Simulation summary

* CaGa2Ge2O8 in P-1: DD-r2SCANH with spin-orbit coupling excess of the least direct gap over the band gap by DD-r2SCANH 0.00 eV
* BaO (barium oxide) in Cmcm: DD-r2SCANH with spin-orbit coupling excess of the least direct gap over the band gap by DD-r2SCANH 0.06 eV
* TlC2O2 in C2/m: DD-r2SCANH with spin-orbit coupling excess of the least direct gap over the band gap by DD-r2SCANH 0.06 eV
* AgBe2InTe4 in I-4: DD-r2SCANH with spin-orbit coupling excess of the least direct gap over the band gap by DD-r2SCANH 0.02 eV